Simulation summary

rev-vdW-DF2 gives the transition state for fluorine diffusion into stepped iridium(211) (F areal density 1.4 nm⁻², path endpoints: lowest-energy sites on the surface and up to 2.15 Å below it) (remark: the highest saddle may be that of a move along the surface; the saddle leads to a state with a displaced host atom) a distance between F and the closest Ir atom of 2.06 Å and a Bader charge on F of -0.57 e.